Calculated properties

* YbO (P63/mmc), no spin: DFT-r2SCAN density 11.19 g/cm³, cohesive energy 5.36 eV/atom, states at Fermi level 0.35 per eV per atom